{"formula": "scandium indium bismuth oxide Sc₄InBiO", "sg": "P2₁/m", "case": "scandium-site antimony (site 1 of 3), 1 in 16", "xc": "DFT-r2SCAN", "cell length a [Å]": 6.216, "lattice parameter b [Å]": 6.144, "length of lattice vector c [Å]": 8.251, "mean distance between the dopant and the closest atom [Å]": 2.856, "ΔV_atom/V_atom [%]": 1.348}
{"formula": "NbAlCN", "sg": "P3m1", "case": "carbon-site chlorine, 1 in 9", "xc": "r2SCAN+D3(BJ)-ATM", "DOS near EF (about ±0.4 eV) [states/eV per atom]": 0.317}
{"formula": "ZrHfCSi(110) slab", "sg": "P4/mmm", "case": "12.5 Å film", "xc": "DFT-HSE06", "remark": "doubtful: it includes the strain energy of another functional's geometry", "E_surf [J/m2]": 0.97}
{"formula": "intermetallic RhSn₄", "sg": "I4₁/acd", "xc": "SG4", "remark": "doubtful: it includes the strain energy of another functional's geometry", "E_form [eV/atom]": -0.38}
{"formula": "ordered Hf₀.₂₅Zr₀.₇₅CoNiIn", "sg": "P4̄3m", "xc": "DFT-r2SCAN", "magnetic moment [Bohr magnetons per atom]": 0.49}
{"formula": "ordered Ba₂.₅Sr₀.₅S₂O", "sg": "C2/m", "xc": "SCAN+rVV10", "remark": "doubtful: it includes the strain energy of another functional's geometry", "ΔE_mix vs. C2/m Ba₅SrO₆ and C2/m Ba₅SrS₆ [meV atom⁻¹]": 99.62}
{"formula": "intermetallic BaCu₂In", "sg": "P6₃/mmc", "xc": "DFT (LDA)", "DOS near EF (about ±0.2 eV) [states/eV per atom]": 0.582, "polycrystalline shear modulus in the Voigt-Reuss-Hill approximation [GPa]": 21.09, "Hill-averaged Young's modulus [GPa]": 56.01, "second-order elastic constant C11 [GPa]": 117.5, "second-order elastic constant C12 [GPa]": 61.62, "second-order elastic constant C13 [GPa]": 23.46}
{"formula": "BaSbAsO6", "sg": "P312", "case": "(11-20) surface, 5.1 Å film", "xc": "BEEF-vdW", "valence band maximum below the vacuum level [eV]": 7.36}
{"formula": "ZrSnS3Se", "sg": "Pmn21", "case": "In substituting for Sn, 1 in 4", "xc": "DFT-r2SCAN", "computed energy separation between the highest filled and lowest empty states [eV]": 0.000}
{"formula": "Zn₂MgS₂Se", "sg": "P3m1", "case": "sulfur-site chlorine (site 4 of 4), 1 in 16", "xc": "PBEsol+D3(BJ)", "remark": "doubtful", "net spin magnetisation per cell [μB]": 0.149, "maximum local spin moment [μB]": 0.007}
{"formula": "intermetallic Fe₂Co₂Ni(110) slab", "sg": "I4mm", "case": "3.5 Å film", "xc": "EAM (force field)", "E_surf [J/m2]": 1.87}
{"formula": "BiAs₃Se₆", "sg": "P2₁/m", "xc": "PET-MAD-S 1.6 (machine-learned potential)", "lowest optical-branch frequency at the BZ center (negative for an imaginary mode) [cm^-1]": 19.14}
{"formula": "Ag₃Ca₃As₂Sb", "sg": "P31m", "case": "neutral silver on the arsenic site, 27-atom cell", "xc": "DFT-r2SCAN", "mean outward relaxation of the nearest neighbours around the defect [Å]": 0.028, "largest displacement of a host atom [Å]": 0.061}
{"formula": "strontium indium oxide Sr₃InO", "sg": "P6₃/mmc", "xc": "MACE-MPA-0 (machine-learned potential)", "remark": "without LO-TO splitting", "ω_max(Γ) [cm^-1]": 381}
{"formula": "titanium tungsten phosphide Ti₂WP₂", "sg": "P4/mbm", "xc": "DFT-PBEsol", "second-order elastic constant C33 [GPa]": 284.3, "second-order elastic constant C44 [GPa]": 129.7, "Poisson's ratio (Voigt–Reuss–Hill average)": 0.263, "polycrystalline P-wave velocity [km s⁻¹]": 6.497, "polycrystalline shear wave velocity [km s⁻¹]": 3.682, "θD from the mean sound velocity [K]": 508.6}
{"formula": "manganese iridium silicide Mn₂IrSi", "sg": "F4̄3m", "case": "(110) facet, 6.1 Å film", "xc": "HISS", "computed band gap [eV]": 0.00}
{"formula": "strontium silver sulfide SrAg₂S₂", "sg": "I4₁/amd", "xc": "DFT-r2SCAN", "computed largest Eg near the Fermi energy [eV]": 2.494, "computed energy separation between the highest filled and lowest empty states [eV]": 2.494}
{"formula": "intermetallic Ni₆AuZn₅(001) slab", "sg": "P2/m", "case": "6.2 Å film", "xc": "MACE-MPA-0 (machine-learned potential)", "remark": "doubtful: the cell's symmetry or starting geometry may have kept it from a lower structure", "E_surf [J/m2]": 1.44}
{"formula": "intermetallic Au₂Ag₃Zn₆(100) slab", "sg": "C2/m", "case": "6.2 Å film", "xc": "DFT-PBEsol", "remark": "doubtful", "DOS near EF (about ±0.2 eV) [states/eV per atom]": 0.268}
{"formula": "NaO₂Cl(100) slab", "sg": "C2/c", "case": "8.7 Å film", "xc": "DFT-HSE06", "computed band gap [eV]": 4.64}
{"formula": "intermetallic CoPt₅Ni₄(110) slab", "sg": "P4/mmm", "case": "5.7 Å film", "xc": "DFT-PBEsol", "E_surf [J/m2]": 2.49}
{"formula": "silver thallium telluride AgTl₃Te₂", "sg": "P2₁/c", "case": "(100) facet, 9.9 Å film", "xc": "DFT-r2SCAN", "valence band maximum below the vacuum level [eV]": 4.63}
{"formula": "intermetallic NbIr₂Cu(100) slab", "sg": "I4/mmm", "case": "3.9 Å film", "xc": "DFT-PBEsol", "E_vac − EF [eV]": 5.05}
{"formula": "ordered Mg₀.₂₅Cd₀.₅Hg₀.₂₅Te(112̄0) slab", "sg": "R3m", "case": "6.9 Å film", "xc": "DFT-r2SCAN", "electron affinity χ [eV]": 3.67}
{"formula": "Ta8BiS15", "sg": "R3m", "xc": "DFT-r2SCAN", "DOS near EF (about ±0.4 eV) [states/eV per atom]": 0.464}
{"formula": "intermetallic Fe₇Co", "sg": "Fmmm", "xc": "DFT-PBEsol", "remark": "doubtful", "magnetic moment [Bohr magnetons per atom]": 0.20}
{"formula": "chromium manganese silicide Cr₅MnSi₂", "sg": "P4̄m2", "case": "neutral manganese-site vacancy, 32-atom cell, from the pure elements", "xc": "DFT-PBEsol", "E_form [eV]": 2.42}
{"formula": "yttrium indium zirconium telluride Y₃In₃ZrTe₈", "sg": "R3̄m", "case": "neutral zirconium on the indium site, 30-atom cell", "xc": "HISS", "computed energy separation between the highest filled and lowest empty states [eV]": 0.000, "net spin magnetisation per cell [μB]": 3, "maximum local spin moment [μB]": 1.427}
{"formula": "Y₃Ca₃P₃TeS₂", "sg": "Cm", "xc": "MACE-MPA-0 (machine-learned potential)", "E_form [eV/atom]": -1.70}
{"formula": "copper molybdenum oxide CuMoO₄", "sg": "C2/c", "xc": "DFT-PBEsol", "computed band gap [eV]": 0.00}
{"formula": "ordered Zr₀.₅Ti₀.₅SiO₄", "sg": "Cm", "case": "titanium-site niobium, 1 in 4", "xc": "optB88-vdW", "remark": "doubtful: the moment doesn't fit the electron count, so bands are partly filled on this k-mesh", "net spin magnetisation per cell [μB]": 0.848, "maximum local spin moment [μB]": 0.402}
{"formula": "CuSe₂Cl", "sg": "P2₁/c", "case": "sheet, 5 layers", "xc": "r2SCAN+D3(BJ)-ATM", "electron band mass [mₑ]": 0.92}